First-principles data

AuCuIr [P4/nmm]
functional: DFT-r2SCAN
mean Bader basin volume (Ir): 15.4 Å³
mean Bader basin volume (Cu): 10.7 Å³
mean Bader basin volume (Au): 17.5 Å³

Mo$_{3}$Se$_{3}$Tl [P6$_{3}$/m]
functional: DFT-r2SCAN
mean Bader basin volume (Tl): 30.2 Å³
mean Bader basin volume (Mo): 14.6 Å³
mean Bader basin volume (Se): 29.6 Å³

AuGaPd$_{2}$ [P4/mmm]
functional: DFT-r2SCAN
remark: metallic, and in good metals electrons carry most of the heat
bulk over shear modulus: 2.78
longitudinal sound speed: 4.37 km/s
transverse sound speed: 2.15 km/s
mean sound speed: 2.42 km/s
Debye temperature: 290 K
minimum lattice thermal conductivity: 0.78 W/(m K)

AgCa$_{2}$Cl$_{9}$Cs$_{3}$ [P-3m1]
functional: r2SCAN+rVV10
calculated band gap: 0.0 eV

K$_{2}$O$_{4}$Tc [C2/m]
functional: DFT-HSE06
sizes of the largest moments within atomic spheres (Tc): 0.42 μB

C6H10N2S2 [C2/c]
functional: DFT-HSE06
calculated least direct gap: 2.85 eV
calculated band gap with spin-orbit coupling: 2.75 eV

potassium titanium fluoride (KTiF₄) [Pnma, no. 62]
functional: DFT-HSE06
calculated least direct gap: 3.50 eV

Li$_{2}$O$_{9}$S$_{2}$V [I4cm]
functional: r2SCAN+U
electron mass (in the ab plane): 10 m_e
electron mass (along c): 7.2 m_e

C$_{8}$H$_{18}$Cl$_{3}$O$_{5}$Pr [P-1]
functional: r2SCAN+rVV10
electrons per atom (filled shells, O 2p): 4.5
band centre from the valence band top (filled shells, O 2p): -3.87 eV
electrons per atom (filled shells, Cl 3p): 5.6
band centre from the valence band top (filled shells, Cl 3p): -0.85 eV

Au$_{2}$CaZn$_{3}$ [P6/mmm]
functional: DFT-r2SCAN
electrons per atom (filled shells, Au 5d): 9.8
band centre from the Fermi level (filled shells, Au 5d): -5.03 eV
electrons per atom (filled shells, Zn 3d): 10
band centre from the Fermi level (filled shells, Zn 3d): -7.64 eV

NH$_{4}$Li(NH$_{3}$)$_{4}$PNH$_{2}$S$_{3}$·NH$_{3}$ [P-1]
functional: r2SCAN+rVV10
electrons per atom (filled shells, P 3p): 1.7
band centre from the valence band top (filled shells, P 3p): -4.68 eV
electrons per atom (filled shells, N 2p): 4.3
band centre from the valence band top (filled shells, N 2p): -5.45 eV
electrons per atom (filled shells, H 1s): 0.5
band centre from the valence band top (filled shells, H 1s): -7.06 eV

W2Ru3Os3 [Pm]
functional: DFT-r2SCAN
resistivity times mean free path along worst axis: 10.5 ×10⁻¹⁶ Ω m²

BaGa$_{2}$Se$_{6}$Si [P1]
functional: r2SCAN+rVV10
electron mass (at 18° from the normal to the ac plane): 0.21 m_e
electron mass (at 24° from [01−1]): 1.1 m_e
electron mass (at 5° from a): 1.7 m_e

BaLaPd$_{4}$Sn$_{2}$ [P-6m2]
functional: DFT-r2SCAN
permittivity at 633 nm (ε1): 1.3
permittivity at 633 nm (ε2): 7.4

Ni$_{5}$Pt$_{2}$Si$_{3}$ [Cmc2$_{1}$]
functional: DFT-r2SCAN
volume: 12 Å³ per atom

Sc2Al3Ge2 [C2/m]
functional: DFT-r2SCAN
elastic constant (C46): -0.1 GPa

BaSr3Pt8 [R3m]
functional: DFT-r2SCAN
volume: 20 Å³ per atom

Sr3Ag3Al [C2/m]
functional: DFT-r2SCAN
elastic constant (C11): 46.2 GPa
elastic constant (C12): 29.5 GPa
elastic constant (C13): 27.8 GPa
elastic constant (C22): 53.0 GPa
elastic constant (C23): 19.5 GPa
elastic constant (C33): 52.3 GPa

MoO$_{7}$Pr$_{3}$ [P2$_{1}$2$_{1}$2$_{1}$]
functional: DFT-HSE06
remark: 4f levels left out
calculated band gap: 2.0 eV

InMg$_{6}$Sn [P4/mmm]
functional: DFT-r2SCAN
shear modulus: 25.7 GPa
Young's modulus: 65.1 GPa
Poisson ratio: 0.27
density: 3.55 g/cm³
hydrostatic bulk modulus: 46.4 GPa
universal anisotropy index: 0.03

Cu$_{3}$Ga$_{2}$ [C2/m]
functional: DFT-r2SCAN
formation energy: -0.1 eV per atom

MgO$_{3}$Pb [R3c]
functional: DFT-r2SCAN
field gradient Vzz (O): 9.10 ×10²¹ V/m²
field gradient's asymmetry (O): 0.46
quadrupole coupling size (O): 5.63 MHz
highest NQR line (O): 1.63 MHz

Sc4Pd7Ge6 [Im-3m]
functional: DFT-r2SCAN
shear modulus: 54.1 GPa
Young's modulus: 143 GPa
Poisson ratio: 0.32
density: 8.00 g/cm³
hydrostatic bulk modulus: 134 GPa
universal anisotropy index: 0.04

HoOs$_{2}$Si$_{2}$ [I4/mmm]
functional: DFT-r2SCAN
field gradient Vzz (Si): 1.48 ×10²¹ V/m²
field gradient's asymmetry (Si): 0.00